Calculated properties

ωB97X-D3(BJ) predicts that the complex of MoHF5 with GeH3F formed when MoF6 and GeH4 exchange ligands in the gas phase (spin multiplicity 1) has a scissile Mo–F bond distance of 2.32 Å, a Mo–F Mayer BO (bond cleaved in the reaction) of 0.26, a scissile Ge–H bond distance of 3.91 Å, a Ge–H Mayer BO (bond cleaved in the reaction) of 0.00, a Mo–H separation for the bond created by the reaction of 1.64 Å and a Mayer bond order of the Mo–H bond formed in the reaction of 0.93.

ωB97X-D3(BJ) predicts that the transition state of the gas-phase ligand exchange Mo(CH3)3F3 + Al(CH3)3 → Mo(CH3)4F2 + Al(CH3)2F (singlet path, step 2 of 2) has a scissile Mo–F bond distance of 2.45 Å, a Mo–F Mayer BO (bond cleaved in the reaction) of 0.21, a scissile Al–C bond distance of 2.73 Å, an Al–C Mayer BO (bond cleaved in the reaction) of 0.13, a Mo–C separation for the bond created by the reaction of 2.19 Å and a Mayer bond order of the Mo–C bond formed in the reaction of 1.05.